## clean (100)-oriented tungsten surface, one impact of a neutral 25 eV He atom, 0° off-normal, 0 K slab, initial line of flight 1.63 Å from W in the top layer and 1.06 Å from W at z = 1.5 Å, depth z positive into the slab from the outermost host atom
r2SCAN molecular dynamics results
remark: one trajectory, not a mean
lattice kinetic energy of the slab at time 12.2 fs: 0.05 eV
lattice kinetic energy of the slab at time 14.7 fs: 0.34 eV
lattice kinetic energy of the slab at time 26.1 fs: 1.35 eV
lattice kinetic energy of the slab at time 56.6 fs: 4.12 eV
lattice kinetic energy of the slab at time 114 fs: 4.64 eV
lattice kinetic energy of the slab at time 215 fs: 6.16 eV